Simulation summary

elementary step *SiHCl₃ → *SiHCl₂ + *Cl on tetragonal-phase MoSi₂(110) with mixed Mo/Si termination by optB88-vdW//rev-vdW-DF2 (remark: not checked against measurements) => ΔE_rxn (species adsorbed separately) -0.31 eV